r²SCAN+rVV10 run on α-quartz SiO2(10-10) (vicinal silanol density 7.6 nm⁻²), surface O atom (bonded to H and Si, and to Zr of the adsorbate; donating an H bond to O; level with the adsorbate-free surface's top heavy atom) beside intact adsorbed ZrCl4, coverage = 0.76/nm2 finished: O–H bond length = 1.01 Å, O–Si bond length = 1.65 Å, substrate–adsorbate bond distance d(O–Zr) = 2.33 Å, H···O hydrogen-bond length (as donor) = 1.56 Å
ωB97X-D3(BJ) run on gaseous Ir(SiHCl2)(CO)4 finished: dipole moment μ = 3.22 D
r²SCAN+rVV10 run on a-Na2Si2O5, reaction Na-O + H2 → Na-H + H-O of one molecule with one Na-O bond, at one 2.34 Å bond picked for a low transition state and for a low product, with the attacked Na bonded to 4 O, and the leaving O to 1 Si and 3 Na at angles of 101°, 104° and 135° to the bond (remark: a learned potential made the glass; the attacked bond doesn't fully break) finished: calculated electronic gap of the cell at k = 0 in the transition state (TS) = 3.91 eV, calculated Eg (supercell, Γ, product state) = 3.69 eV
DD-RSH-CAM run on wurtzite indium mononitride, indium-site cadmium (remark: a further charge may be stable; this method missed its lab check) finished: highest stable defect charge state = 1 e
PBEsol run on otherwise H-saturated 2×1 Si0.25Ge0.75(001) surface, band of the symmetric stretch of H bonded to B and Si (mixed with the antisymmetric stretch of H bonded to B and Si; one mode per cell) at the reacting site after the step B2H6(g) → BH3* + BH3(g) (at the two atoms of one dimer (bare Si and bare Si)), cell covering 2.5 square nanometres (remark: not checked against measurements; the product may have lower forms) finished: infrared intensity per cell for polarization perpendicular to the surface = 1.2 km/mol
r2SCAN run on V_O defect in the vicinity of the interface between HfO2/SiO2 and Si0.75Ge0.25(001) coherently strained to Si, 2.6 Å into the amorphous SiO2 from interface 1, the upper (001) face of Si0.75Ge0.25 against SiO2, total charge 0, reaction: among the atoms of Si-Si + a free H atom, a step that breaks Si-H and forms Si-Si and Si-H (remark: one path at one site in one model; the start was held apart, and is no minimum; not checked against measurements) finished: reaction energy ΔEr (EFS − EIS) = -2.12 eV
r²SCAN+rVV10 run on ordered AlSb0.75As0.25 [P-43m], antimony-site chlorine, ordered phase of the alloy finished: minimum Cl–Al interatomic distance in charge state +2 = 2.43 Å, off-centre displacement of the Cl atom at charge +2 = 0.40 Å, minimum Cl–Al interatomic distance in charge state 0 = 2.35 Å, off-centre displacement of the Cl atom at charge 0 = 1.06 Å
harmonic transition-state theory on RPBE//rev-vdW-DF2 run on reaction CoCp(CO)2* → CoCp(CO)* + CO* on Si-terminated CoSi2(111) precovered with 16.1 Si per nm², 1.49 nm² of surface per periodic cell (remark: may be too fast, as any rise to the separated fragments isn't counted) finished: reactive sticking coefficient at 300 °C (log10) = -14.5
transition-state theory with Eckart tunneling on PW6B95-D3(BJ)//ωB97X-D3(BJ) run on gas-phase reaction Ru(cyclo[CHCHCHCHN])(EtCp) + Si(OH)3(Si(OH)3) → Ru(cyclo[CHCHCHCHN])(Si(OH)3) + Si(OH)3(cyclo[C(CH2CH3)CHCHCHCH]), second reactant: a molecular model of an oxygen vacancy, which is an Si-Si bond; surface modeled: silica (remark: not checked against measurements; in ωB97M-V at 300 °C it's limited by the products' separation, so only an upper bound; the new group bends back onto the metal, which a surface may not allow) finished: log10(k∞/cm³ molecule⁻¹ s⁻¹) at 100 °C = -49.8, log10(k∞/cm³ molecule⁻¹ s⁻¹) at 200 °C = -41.0, log10(k∞/cm³ molecule⁻¹ s⁻¹) at 300 °C = -35.4, log10(k∞/cm³ molecule⁻¹ s⁻¹) at 400 °C = -31.4
optB86b-vdW on r²SCAN geometries run on iridium monosilicide (IrSi) [Pnma], iridium-site niobium, rich limits from the elemental reference phases or the onset of spontaneous vacancy formation, neglecting secondary compound phases (remark: not checked against measurements) finished: defect formation energy of dissolved Nb, Ir-rich chemical potentials, bulk Nb reference = 0.72 eV, defect formation energy of dissolved Nb, Si-rich chemical potentials, bulk Nb reference = -0.58 eV
r2SCAN run on wurtzite beryllium monoxide, antimony interstitial defect, lowest-energy structure on the migration pathway (remark: a rival form or path lies close; not checked against measurements) finished: lowest eigenvalue of the elastic dipole tensor in charge state -1, with the Fermi level at the VBM (positive for lattice expansion) = 37.8 eV, median eigenvalue of Pij for q = -1 and EF = Ev (positive = lattice expansion) = 48.4 eV, largest elastic dipole eigenvalue at charge -1, Fermi energy at the valence-band maximum (positive if the lattice expands) = 67.7 eV
RPBE at r²SCAN's lattice run on MgO [Fm-3m], N on O's site next to N on O's site, charge +4, C2v symmetry, local vibrational mode: the only one, mainly a stretch of N-N (remark: its lab check passed, but had no case like this) finished: harmonic wavenumber ν̃ = 2005 1/cm
harmonic transition-state theory on optB88-vdW//rev-vdW-DF2 run on the reaction Rh(EtCp)(chd)* → Rh(chd)* + (EtCp)* on Rh(111) precovered with 1.3 (EtCp) per nm², 1.57 nm² cell, chd: 1,3-cyclohexadiene (remark: the same calculation in rev-vdW-DF2 missed its lab check on clean surfaces' barriers; the path may rise further; only an estimate, as no saddle converged; may be too fast, as any rise to the separated fragments isn't counted) finished: log10 of the forward rate constant in s⁻¹ at 200 °C = 6.7, log10 of the forward rate constant in s⁻¹ at 300 °C = 7.6, log10 of the forward rate constant in s⁻¹ at 400 °C = 8.3
ωB97M-V//ωB97X-D3(BJ) run on gaseous Pt(NH2)3Cp (remark: a ground state's spin is unsure) finished: singlet–triplet energy difference (triplet minus singlet) = 34.6 kJ mol⁻¹
ωB97X-D3(BJ) run on CoCl2(g) + CH3CH(CH3)OH(g) → Co(CH3CH(CH3)O)Cl(g) + HCl(g) finished: length of the newly formed Co–O bond in the first product = 1.73 Å, Co–O Mayer bond order in the first product (new bond) = 1.05, Hirshfeld charge of Co in the first product = 0.44 e, length of the newly formed H–Cl bond in the second product = 1.28 Å, Mayer bond order of the second product's new hydrogen–chlorine bond = 0.99
r²SCAN-D4/SMD//B3LYP-D4 run on wet-etch step in which aqueous H2O2 breaks the Zr-O bond of the ZrO2 cluster model Zr(OH)2F-OZr(OH)3 while keeping its own O-O bond, 3 extra explicit H2O, [etchant] = 1 M, incoming ligand coordinates to the metal first (remark: this method missed its lab check; the metal has fewer neighbors than in many solids, so may react far more easily than its film; the metal may hold too few waters; ωB97M-V's barriers on metals are below measured ones; forms with a further bridge, which can be much lower, were left out) finished: free energy of activation ΔG_act (25 °C, max. rise from reactants or any prior minimum) = 47.8 kJ mol⁻¹, base-10 logarithm of the per-bond Eyring rate in s⁻¹ at 25 °C and an etchant concentration of 1 mol L⁻¹ = 4.4
rev-vdW-DF2 run on reaction Ru(CH2CHCHCH2)(PhEt)* → Ru(CH2CHCHCH)(PhEt)* + H* on Ru(0001) precovered with 10.1 H per nm², 1.59 nm² cell, PhEt: ethylbenzene (remark: the search may have missed a lower arrangement of the layer) finished: zero-point energy correction to the forward activation energy = -0.14 eV
LAK on r²SCAN geometries run on a-GaZnO (Ga:Zn = 1:2), nearest metal to an H on metal at an O vacancy holding two H (charge 0) (remark: such values missed their lab check; a learned potential made the glass; some sites include a lasting rearrangement of the glass) finished: ⁷¹Ga QCC magnitude (C_Q), max. of 7 sites where the metal is Ga = 20.6 MHz, site-to-site variation (1σ) in the magnitude of the ⁷¹Ga nuclear quadrupole coupling constant C_Q among 7 gallium sites = 3.8 MHz
rev-vdW-DF2//r²SCAN+rVV10 run on diamond(100)-(2×1), with one H on each dimer atom, etch step (*C)2(*CH)CH + F2(g) → (*C)(*CH)CHF + *CF (F2 breaking the C-C back bond), 1.01 nm² cell (remark: not checked against measurements; other bonds change too) finished: ΔE from the separated reactants to the product = 0.69 eV
r2SCAN run on tantalum(III) nitride (TaN) [Fm-3m], freestanding 2.2 nm thick membrane with (100) surface orientation, made, 10-layer slab at 300 K, current in the [011] direction (remark: not checked against measurements) finished: G_ball/W = 31.9 G₀/nm, Sharvin conductance per unit cross section GSh/A = 1.12 ×10¹⁵ S/m², per-area ballistic conductance ratio (G/A)/(G/A)_bulk = 0.682, (σ/τ)/(σ/τ)_bulk at equal constant τ = 0.515
PBE0-D3(BJ)/SMD//B3LYP-D4 run on the aqueous cleavage of the Ge-O bond of Ge(OH)F2-OSiH3 (a cluster model of SiGe's oxide) by H2O2 (keeping its O-O bond), 3 further explicit waters, etchant at 1 mol/L, associative path (remark: this method missed its lab check; no saddle was found, so a constrained structure stands in for it; in ωB97M-V/SMD it lies below a neighboring minimum, so is no barrier from that side) finished: first transition-state free energy referenced to the reactants at infinite separation (germanium–oxygen bond formation, 25 °C) = 22.5 kJ mol⁻¹
LDA run on polar orthorhombic HfO2 (space group 29) with cation-site Ho at 6.25% and compensating O vacancies on 1.56% of the O sublattice, fully relaxed, one Hf30Ho2O63 special quasirandom structure (SQS), single-domain, x_1 along the long axis and x_3 along P, with P referenced to fluorite (remark: not checked against measurements) finished: C11 = 408 GPa, C22 = 399 GPa, C33 = 390 GPa, C23 = 137 GPa, C13 = 134 GPa, C12 = 168 GPa
RPBE//r²SCAN+rVV10 run on clean Si(001)-2×1, strained by +1.5% in its plane, reaction C (second layer) + Si (top layer) → C (top layer) + Si (second layer) (direct exchange between the top two layers; the two bonded atoms swap places directly, with no adatom or vacancy to help), 2.44 nm² cell (remark: not checked against measurements; the reference surface relaxed to a lower form) finished: net energy change on reaction, ΔE = -0.45 eV
r2SCAN run on Ga dangling bond (backed by two As and one O) with Ge in place of the Ga near the interface of Al2O3 on Ga-terminated GaAs(001), 0.7 Å into GaAs from interface 1 (cation-terminated top (001) face of GaAs, in contact with Al2O3) (remark: one site in one model; not checked against measurements) finished: passivation reaction energy (negative if exothermic) exchanging atoms with Ge and α-Ga (Fermi level at mid-gap of GaAs) = 0.52 eV
r2SCAN run on a-InZnO (In:Zn = 5:1), O atom (bonded to 3 In; 2.39 Å from the defect) at interstitial H (charge -1; as H on metal; nearest metals Zn at 1.7 Å, In at 1.9 Å, In at 2.3 Å, In at 3.1 Å and In at 3.4 Å) (remark: such values missed their lab check; a learned potential made the glass; usually not the lowest form at this charge) finished: NQCC C_Q for ¹⁷O = 3.94 MHz, quadrupolar asymmetry parameter ηQ = 0.48
DD-PBE0 on HSE06 geometries run on zinc-blende indium monophosphide, phosphorus-site carbon complexed with the phosphorus vacancy, charge +1, spin 1/2, about Cs symmetry, nucleus: In with 3 P at 2.53 to 2.54 Å, with the most spin (remark: this charge is never the stable one) finished: Voronoi spin population of the atom = 0.267 electrons
r²SCAN+rVV10 run on a bilayer of HfSSe (Se-Hf-S from the bottom) on GaSe in AbbA BaC stacking, sites lettered from the bottom, anions in capitals, strained to a common lattice (remark: not checked against measurements) finished: calculated VBM–CBM gap = 1.00 eV
PBE0-D3(BJ)/SMD//B3LYP-D4 run on aqueous scission of the silicon–oxygen bond in Si(OSiH3)3-OH (a molecular model for SiO2) by H3PO4 in the presence of H3O⁺, associative reaction path, 1 M etchant as a preformed complex, 3 added explicit waters (remark: this method missed its lab check) finished: ΔG of the reactant complex vs. separated reactants (25 °C) = 25.8 kJ mol⁻¹, Gibbs free energy of the first transition state (Si-O bond formation and H transfer) relative to the separated reactants at 25 °C = 68.1 kJ mol⁻¹, ΔG(INT) vs. separated reactants (adduct, 25 °C) = 66.7 kJ mol⁻¹, product-complex free energy at 25 °C, referenced to the free reactants = 11.4 kJ mol⁻¹
ωB97X-D3(BJ) run on first-order saddle point along the gas-phase oxidative-addition pathway from CuI + CH3OH to CuH(CH3O)I, on the triplet potential energy surface finished: O-H distance (breaking bond) = 1.35 Å, bond order (Mayer) of the O–H bond undergoing cleavage = 0.34, incipient Cu–O bond distance = 1.91 Å, BO_Mayer(Cu–O) of the forming bond = 0.57, incipient Cu–H bond distance = 1.75 Å, BO_Mayer(Cu–H) of the forming bond = 0.57
ωB97X-D3(BJ) run on gas-phase silylation reaction GaF3 + Si2Cl6 → Ga(SiCl3)F2 + SiCl3F finished: length of the reacting Ga–F bond in the first reactant = 1.73 Å, Mayer bond order of the reacting Ga-F bond in the first reactant = 1.06, atomic charge of Ga in the first reactant from Hirshfeld population analysis = 0.83 e, Si-Si bond length (reacting bond, second reactant) = 2.31 Å, Mayer bond order of the reacting Si–Si bond in the second reactant = 0.90, second reactant's Hirshfeld charge on the reaction-site silicon atom = 0.24 e
HSE06 run on monoclinic hafnium(IV) oxide [P21/c], oxygen-site sulfur complexed with hafnium-site zirconium, charge -1, spin 1/2, on the O site with 3 Hf at a mean 2.08 Å, about C1 symmetry, nucleus: Hf with 6 O at 2.04 to 2.34 Å and 1 S at 2.37 Å, 4.47 Å from the atom with the most spin (remark: hardly checked against measurements for such a metal; the isotropic part lacks core polarization) finished: principal component of A(¹⁷⁷Hf) with the smallest absolute value = 7.59 MHz, ¹⁷⁷Hf principal hyperfine coupling constant (middle by magnitude) = 7.76 MHz, largest-magnitude principal value of the ¹⁷⁷Hf hyperfine tensor = 8.99 MHz
optB88-vdW//rev-vdW-DF2 run on the reaction SiBr2Cl2* → SiBr2Cl* + Cl* on Si-terminated HfSi(210) (axes b < c < a) (remark: the same calculation in rev-vdW-DF2 missed its lab check; the saddle is mainly another motion than the bond's breaking) finished: activation energy from the adsorbed reactant = 0.28 eV, apparent activation energy relative to the gas-phase reactant = -0.64 eV